DFT results

Calculations on the reaction RuO4 → RuO3* + O* (with further changes of bonds, opening one of the surface's Si-Si bonds, with one of its O inserted into a bond of the surface) on silicon (100) surface, 2×1 dimer reconstruction, with one hydrogen atom on each dimer atom (1.18 nm² cell) with r²SCAN+rVV10 (remark: other bonds change too; the path was followed in a higher electronic state) yield a length of the new Ru-Si bond in the product of 2.41 Å and a length of the new O-Si bond in the product of 1.62 Å.